* ZrTiO4 (I41/a): DFT (PBE) (remark: doubtful: it includes the strain energy of another functional's geometry) ZrO<sub>2</sub>–TiO<sub>2</sub> mixing energy (P42/nmc endmembers as reference) -61.69 meV per atom